[HSE] Cu2SSeTeZr (space group P-1), neutral Cu on the S site (CuS), 24-atom cell (remark: doubtful: the run may have ended in a false, metastable or unconverged electronic or spin state): theoretical largest spacing between adjacent energy levels near the Fermi level = 0.448 eV, theoretical occupied-unoccupied gap = 0.000 eV, total spin moment m_s of the cell = 0.250 Bohr magnetons, maximum spin magnetic moment on a single atom = 0.057 Bohr magnetons
[DD-RSH-CAM] AgRb5Sb2 (space group R-3m): theoretical largest spacing between adjacent energy levels near the Fermi level = 1.407 eV, theoretical occupied-unoccupied gap = 1.407 eV
[HSE] Al4In2PSb5 (space group P1), neutral missing Al atom (VAl) (site 4 of 4), 24-atom cell (remark: doubtful: the run may have ended in a false, metastable or unconverged electronic or spin state): theoretical largest spacing between adjacent energy levels near the Fermi level = 0.448 eV
[HSE] manganese dicyanamide (MnC4N6) (space group P4_2/mnm), B substitutional on C (BC), 12.5% B (remark: not the ground state): theoretical largest spacing between adjacent energy levels near the Fermi level = 3.095 eV, theoretical occupied-unoccupied gap = 3.095 eV, total spin moment m_s of the cell = 9 Bohr magnetons, maximum spin magnetic moment on a single atom = 4.412 Bohr magnetons